DFT results

Y3RuO7 (space group C222_1, No. 20) by DFT (r2SCAN) -> bulk modulus 147 GPa